Calculated properties

compound & system & method & shortest Pb–Se separation, defect charge +1 [Å] & distance of the Pb atom from the lattice site, charge +1 [Å] & shortest Pb–Se separation, defect charge -1 [Å] & distance of the Pb atom from the lattice site, charge -1 [Å] \\
\hline
orthorhombic antimony(III) selenide & substitutional lead impurity at the antimony site, on the 4c site with 6 Se neighbours at a mean 2.95 Å & DD-RSH-CAM & 2.94 & 0.59 & 2.92 & 0.26 \\